Simulation summary

Task: estimate the DFT (r2SCAN) result for defect complex of an oxygen vacancy and an added hydrogen atom near the a-HfO2/a-In3GaZn2O8 heterointerface (0.5 Å into the a-In3GaZn2O8 from interface 1) (remark: one site in one model; shallow levels aren't counted; the passivant doesn't stay bonded at the defect).
Answer: stable charge with the Fermi level at the VBM of amorphous In3GaZn2O8 3 e and stable charge with the Fermi level at the CBM of amorphous In3GaZn2O8 1 e

Q: What does DFT (r2SCAN) give for near-interface Al_In in an a-Al2O3/a-In3GaZn2O8 stack (0.1 Å into the a-Al2O3 from interface 1) (remark: one site in one model; shallow levels aren't counted)?
A: The stable charge with the Fermi level at the VBM of amorphous In3GaZn2O8 is 2 e and the stable charge with the Fermi level at the CBM of amorphous In3GaZn2O8 is 0.00 e.